{"compound": "PbSiSn2", "space_group": "Cm, monoclinic", "method": "vdW-DF-C09", "computed band gap [eV]": 0.0}
{"compound": "Si5C3Ge2", "space_group": "R3m", "method": "SevenNet-0 (machine-learned potential)", "bulk modulus [GPa]": 109}
{"compound": "Ti2GeNiSi2", "space_group": "C2, monoclinic", "method": "DFT-PBEsol", "lattice constant a [Å]": 4.793, "lattice constant b [Å]": 8.039, "lattice constant c [Å]": 5.049, "density [g/cm³]": 5.628, "mean distance to the nearest neighbour [Å]": 2.554, "mean distance from Si to its 10 nearest neighbours [Å]": 2.663}
{"compound": "CaHCl", "space_group": "P63/mmc", "system": "(11-20) surface, 7.7 Å film", "method": "DFT-PBE", "electron affinity [eV]": 1.7}